The point defect v$_{\mathrm{Cd}}$ (q = 0) (next to 4 Se) in rhombohedral Cd$_5$MgS$_2$Se$_4$ (R3, no. 146) (24-atom cell) was studied in optB88-vdW (remark: doubtful: the moment doesn't fit the electron count, so bands are partly filled on this k-mesh), where its total magnetization of the cell equals 1.577 μB and its largest local magnetic moment (spin contribution) equals 0.209 μB.

Within r²SCAN, the point defect Pd$_{\mathrm{Nb}}$ (q = 0) in tetragonal Nb$_2$Pd$_9$Zn (P4/mmm, no. 123) (24-atom cell, from the pure elements) is found to have an E$_{form}$ of 1.5 eV.

Within PBEsol, the (110) surface of tetragonal CaLaS$_2$ (P4/mmm, no. 123) (17.2 Å film) is found to have a calculated E$_g$ of 0.0 eV.

Within r²SCAN, the (001) surface of triclinic CuO$_8$P$_2$Zn$_2$ (P-1, no. 2) (18.4 Å film) is found to have a largest local magnetic moment (spin contribution) of 0.703 μB.

The point defect La$_{\mathrm{Y}}$ in tetragonal AgCRuY$_2$ (P4/mmm, no. 123) (1 in 12) was studied in optB88-vdW (remark: doubtful: it includes the strain energy of another functional's geometry), where its energy of substitution equals 0.6 eV.

The point defect Sr$_{\mathrm{Nb}}$ in C15 Cr$_2$Nb (1 in 8) was studied in HISS, where its electronic DOS in a window of about ±0.4 eV centered on the Fermi energy equals 0.481 states/eV per atom.

The point defect Sn$_{\mathrm{In}}$ (site 3 of 5) in triclinic GaIn$_5$P$_2$Sb$_4$ (P1, no. 1) (1 in 10) was studied in optB88-vdW (remark: doubtful: it includes the strain energy of another functional's geometry), where its energy of substitution equals 0.5 eV.

Within r²SCAN+D3(BJ)-ATM, rhombohedral Al$_2$C$_3$Nb$_2$Ti$_3$ (R-3m, no. 166) is found to have an electronic DOS in a window of about ±0.4 eV centered on the Fermi energy of 0.333 states/eV per atom.

The (110) surface of AgBi3O4Br2 (Amm2) (3.9 Å film) was studied in PBEsol, where its E$_{surf}$ equals 0.4 J/m2.

Within PBEsol, the point defect Zn$_{\mathrm{Cd}}$ in cubic BeCd$_3$Te$_4$ (P-43m, no. 215) (1 in 12) (remark: doubtful) is found to have an energy of substitution of 0.0 eV.

A (001) film of ZrTi3Nb3 (about 15 Å thick (on the ordered crystal's own axes)) was studied in optB88-vdW, where its calculated E$_g$ equals 0.0 eV.

The point defect F$_{\mathrm{i}}$ (q = 0) in trigonal potassium hexafluoroiridate(IV) (P-3m1, no. 164) (27-atom cell) was studied in r²SCAN+D3(BJ)-ATM, where its total magnetization of the cell equals 2 μB and its largest local magnetic moment (spin contribution) equals 0.592 μB.

monoclinic Sb$_5$ScSe$_6$Te$_3$ (Cm, no. 8) was studied in r²SCAN+D3(BJ), where its ΔH$_f$ equals -0.5 eV/atom.

A neutral Y vacancy (16-fold site) in Y3Fe2Co6Ni (C2/m) (36-atom cell) was studied in r²SCAN+rVV10, where its electronic DOS in a window of about ±0.4 eV centered on the Fermi energy equals 0.806 states/eV per atom, its spin polarisation in the vicinity of the Fermi level equals -54.85 %, its total magnetization of the cell equals 41.09 μB and its largest local magnetic moment (spin contribution) equals 2.889 μB.

Within OFR2, a neutral Te-on-W antisite in Ti2WMoTe8 (P-6m2) (48-atom cell, from the pure elements) (remark: doubtful: it includes the strain energy of another functional's geometry) is found to have an E$_{form}$ of 2.5 eV.

The point defect Al$_{\mathrm{Pt}}$ (q = 0) in tetragonal Al$_3$NiPtRh (P4mm, no. 99) (24-atom cell, from the pure elements) was studied in MACE-MPA-0 (machine-learned potential), where its E$_{form}$ equals 2.2 eV.

The (11-20) surface of rhombohedral Al$_2$CoTi (R-3m, no. 166) (4.1 Å film) was studied in PBEsol, where its net magnetization equals 0.4 μB per atom.

Hg substituting for Zn in CdZnSi2As4 (I-4) (1 in 8) was studied in r²SCAN+D3(BJ), where its energy of substitution equals 0.9 eV.

The point defect Ga$_{\mathrm{Cd}}$ in tetragonal ordered Cd$_{0.5}$Hg$_{0.5}$S (I-42d, no. 122) (1 in 8) was studied in LDA (remark: doubtful: it includes the strain energy of another functional's geometry), where its energy of substitution equals 0.2 eV.

Cr substituting for W in delta-WN (P-6m2) (1 in 18) was studied in PBEsol, where its electronic DOS in a window of about ±0.4 eV centered on the Fermi energy equals 0.501 states/eV per atom, its spin polarisation in the vicinity of the Fermi level equals 1.49 %, its total magnetization of the cell equals 1.898 μB and its largest local magnetic moment (spin contribution) equals 1.765 μB.

Within HSE06, PdNi (P3m1) (remark: doubtful: the run may have ended in a false, metastable or unconverged electronic or spin state) is found to have a net magnetization of 0.6 μB per atom.

The (010) surface of In2GaP2As (Cm) (6.1 Å film) was studied in PBEsol, where its VBM depth below vacuum equals 5.1 eV.

Within r²SCAN, the (010) surface of HfPdSi2 (Pmc21) (20.9 Å film) is found to have an electronic DOS in a window of about ±0.2 eV centered on the Fermi energy of 0.527 states/eV per atom.

Within r²SCAN+SOC, the (001) surface of tetragonal NbPt$_8$ (I4/mmm, no. 139) (5.9 Å film) (remark: doubtful: it includes the strain energy of another functional's geometry) is found to have an E$_{surf}$ of 2.3 J/m2.

Within HSEsol, the (11-20) surface of AuAlS2 (R-3m) (12.3 Å film) is found to have a calculated lowest direct band-gap energy E$_{dir}$ of 2.729 eV.

Within MACE-MPA-0+D3(BJ) (machine-learned potential), orthorhombic BrI$_2$La (Cmcm, no. 63) is found to have a bulk modulus B of 15 GPa.

Pb substituting for Bi (site 2 of 2) in ScBi2InO6 (R3) (1 in 8) was studied in AM05, where its total magnetization of the cell equals 0.999 μB and its largest local magnetic moment (spin contribution) equals 0.189 μB.

The (11-20) surface of rhombohedral CrFrSe$_2$ (R3m, no. 160) (7.7 Å film) was studied in r²SCAN+SOC, where its net magnetization equals 0.8 μB per atom.

Nb substituting for Sn in α-Sn (Fd-3m) (1 in 32) was studied in TM (remark: doubtful: it includes the strain energy of another functional's geometry), where its energy of substitution equals 3.5 eV.

triclinic ordered Sn$_{0.5}$Ge$_{0.5}$SSe (P1, no. 1) was studied in r²SCAN+D3(BJ), where its cell volume per atom equals 23 Å³ per atom.

tetragonal Cd$_4$MnS$_4$Se (I-4, no. 82) was studied in HISS, where its largest local magnetic moment (spin contribution) equals 4.536 μB.

Within WC, monoclinic AsCa$_2$NZn (P2$_1$/m, no. 11) (remark: doubtful: it includes the strain energy of another functional's geometry) is found to have a ΔH$_f$ of -1.1 eV/atom.